ωB97X-D3(BJ) run on the product complex of the gas-phase protolysis Nb(CH3O)5 + HCl → Nb(CH3O)4Cl + CH3OH, singlet finished: Nb-O distance (bond that the reaction breaks) = 2.36 Å, Nb-O Mayer bond order (bond that the reaction breaks) = 0.30, H-Cl distance (bond that the reaction breaks) = 2.37 Å, H-Cl Mayer bond order (bond that the reaction breaks) = 0.06, Nb-Cl distance (bond that the reaction forms) = 2.48 Å, Nb-Cl Mayer bond order (bond that the reaction forms) = 0.80